Computed values

Calculations on AuCu4 (I4/m) with DFT-PBEsol yield an average volume per atom of 12.5 A^3/atom. With DFT-PBEsol, we obtain for MnCu3Te4 (P-43m) an average volume per atom of 23.7 A^3/atom. Calculations on Rb2MgCrH6 (P-3m1) with LAK yield an average volume per atom of 16.0 A^3/atom. Calculations on cubic LaPd4Hg (F-43m) with revTPSS yield an average volume per atom of 18.3 A^3/atom. Calculations on orthorhombic ordered Sn0.25Si0.25Ge0.5 (Pmc21) with DFT (r2SCAN) yield an average volume per atom of 24.7 A^3/atom. With EAM (force field), we obtain for orthorhombic TiAlCoCu2 (Cmcm) an average volume per atom of 13.8 A^3/atom. With PET-OMat-S (machine-learned potential), we obtain for orthorhombic InGa4P2N2Sb (Imm2) an average volume per atom of 18.9 A^3/atom. With DFT-PBEsol, we obtain for monoclinic In3Se4 (C2/m) an average volume per atom of 25.7 A^3/atom. With PET-OMAD-S+D3(BJ) (machine-learned potential), we obtain for orthorhombic MgCdSSe (Pmc21) an average volume per atom of 24.5 A^3/atom. Calculations on trigonal CsKTeSe (P3m1) with hybrid DFT (HSE06) yield an average volume per atom of 45.3 A^3/atom. With DFT-PBEsol, we obtain for triclinic Rh4Co6NiRu (P-1) an average volume per atom of 11.8 A^3/atom. Calculations on monoclinic BaSrTl4S4 (P2/m) with BEEF-vdW yield an average volume per atom of 33.6 A^3/atom. With DFT-PBEsol, we obtain for orthorhombic Eu2CuAu3Ge4 (C222) an average volume per atom of 19.3 A^3/atom. Calculations on Ti3Rh2Pt2 (C2/m) with SG4 yield an average volume per atom of 14.7 A^3/atom. With DFT (r2SCAN), we obtain for orthorhombic Sc8Sn2SeS5 (Immm) an average volume per atom of 20.0 A^3/atom. With r²SCAN+D3(BJ), we obtain for MgAsSe3 (R-3) an average volume per atom of 24.6 A^3/atom.